Calculated properties

At the r2SCAN+rVV10 level, the band of the In-O stretch of OH bonded to Ga and In (mixed with the skeletal bend at OH bonded to Ga and In; skeletal bend at Mo bonded to Cl and four O; one mode per cell) at the reacting site before the step O-H* + O-MoO2Cl* → (O)2MoO2* + HCl (earlier: MoO2Cl2 binds at O-H and loses Cl as HCl) on amorphous InGaZnO4 with 6.9 OH/nm² (1.2 nm² supercell) (remark: one small patch, and a learned potential made the glass; less sure, as it couples to atoms that were held) shows a participation of the named motion in the band of 48 %.

At the r2SCAN+rVV10 level, the band of the skeletal bend at C bonded to three C and Ru (mixed with the Ru-C stretch of CH bonded to two C and Ru; the 4th highest in wavenumber of 4 such; one mode per cell) at the reacting site after the step Ru(EtCp)2 → C14H17Ru* + H* (Ru(EtCp)2 dissociates at a C-H bond of an ethyl's CH3) on Ir(111) with fcc-site O at one-quarter-monolayer coverage in a (2×2) arrangement (1.0 nm² supercell) (remark: the product may have lower forms) shows a participation of the named motion in the band of 26 %.

At the r2SCAN+rVV10 level, the band of the rock of CH3 bonded to N (mixed with the motion of the slab's own bonds; Al-N stretch of N bonded to Al and two C; the 4th highest in wavenumber of 4 such; one mode per cell) at the reacting site after the step SiMe3(NMe2) → SiMe3* + NMe2* on pristine Al(111) (1.1 nm² supercell) (remark: the product may have lower forms) shows a participation of the named motion in the band of 26 %.

At the r2SCAN+rVV10 level, the band of the bend of CH bonded to two C and two Co (mixed with the bend of NH bonded to C and two Co; bend of CH bonded to two C; the higher in wavenumber of 2 such; one mode per cell) at the reacting site after the step aniline → NHPh* + H* (aniline dissociates at a bond to H) on pristine Co(0001) (0.8 nm² supercell) (remark: the product may have lower forms) shows a participation of the named motion in the band of 37 %.